crystal; symmetry; case; method; theoretical band gap [eV]; expt.
ordered Sb2Se1.5Te1.5; P-1; 2D form, 1 layer; PBE+D3(BJ); 0.3; bulk Sb2Se1.5Te1.5 (alloy): optical gap = 0.09 eV (optical properties)
Al5GaSb6(010) surface; Cm; 13.2 Å film; DFT (r2SCAN); 0.9; -
GaAl2P2As(010) surface; Imm2; 11.8 Å film; HSE06@PBE; 1.8; -
LaScTe; -; (100)-oriented film, about 9 Å thick (on the ordered crystal's own axes); DFT (PBE); 0.0; -